With transition-state theory on ωB97M-V//r²SCAN+rVV10, we obtain for the reaction [C4H9O3P]H* + MoO2Cl2 → [C4H9O3P]MoO2Cl* + HCl at a full inhibitor layer of butylphosphonic acid (bound by BuPO3H2 + OH* → PC4H10O3* + H2O; 3.4 per nm²) on a-SiO2 with a surface OH coverage of 4.1 per nm² (1.45 nm² supercell, gas pressure 10 Pa) (remark: not checked against measurements; one patch of a glass that a learned potential made; the slab has a lower form; with estimated vibrations) an activation energy for reaction out of the adsorbed state from the Arrhenius equation at 400 °C of 0.47 eV, a log10 of the rate constant from the adsorbed state in s⁻¹ at 400 °C of 9.7 and a log10 of the reaction probability per surface collision at 400 °C of -1.2.